DFT results

r2SCAN+rVV10 gives the reaction O-H* + Mo(cht)(CO)3 → O-Mo(CO)3(cht·H)* (Mo(cht)(CO)3 = tricarbonyl(cycloheptatriene)molybdenum) at a full inhibitor layer of trimethoxy(propyl)silane (bound by Si(nPr)(OMe)3 + H* → SiC5H13O2* + CH4O; 2.8 per nm²) on amorphous SiO2 with 4.1 OH per nm² (1.45 nm² cell) (remark: not checked against measurements; from a constrained structure, not a true saddle; one patch of a glass that a learned potential made; the slab has a lower form) an energy of the transition state with respect to the separated reactants of 2.29 eV, an E_a from the adsorbed state of 2.89 eV and a ΔE‡ shift of the TS level by the inhibitor (inhibited − uninhibited, best site on each) of 2.24 eV.
r2SCAN+rVV10 predicts that the reaction N-H* + Hf(NMe2)4 → N-Hf(NMe2)3* + HNMe2 (Hf(NMe2)4 = tetrakis(dimethylamido)hafnium) at a full inhibitor layer of benzotriazole (bound by benzotriazole + NH2* → C6H4N3* + NH3; 3.4 per nm²) on a-Si₃N₄ with 4.3 NH₂/nm² and 4.3 NH/nm² (1.16 nm² cell) (remark: not checked against measurements; from a constrained structure, not a true saddle; its edge-sharing tetrahedra may be unusually reactive; one patch of a glass that a learned potential made; the slab has a lower form) has an energy of the transition state with respect to the separated reactants of 3.29 eV, an E_a from the adsorbed state of 4.03 eV and a ΔE‡ shift of the TS level by the inhibitor (inhibited − uninhibited, best site on each) of 4.21 eV.
r2SCAN+rVV10 gives the reaction CCTBA → Co2(CO)6* + C6H10* (CCTBA = dicobalt hexacarbonyl tert-butylacetylene) on Ru (0001), bare (1.01 nm² cell) (remark: this method missed its lab check on barriers; a higher saddle may lie on the way; crowded by its periodic images; the saddle covers only part of the step; the saddle may be that of another motion) an energy of the transition state with respect to the separated reactants of -6.77 eV.
rev-vdW-DF2//r2SCAN+rVV10 gives the reaction C4H9* + H2O → C4H10 + OH* at a full inhibitor layer of butanethiol (bound by BuSH → C4H9* + S* + ½ H2; 2.7 per nm²) on W (110), bare (1.48 nm² cell) (remark: r2SCAN+rVV10 missed its lab check on layers' densities and losses) an energy of the transition state with respect to the separated reactants of 0.39 eV, a reaction energy to the adsorbed products, relative to the separated reactants of -1.02 eV, a ΔE_rxn (separated reactants → separated products) of -0.58 eV, an overall reaction energy, separated reactants to separated products (annealed surface) of -0.80 eV and an energy cost of desorbing the volatile by-product of 0.45 eV.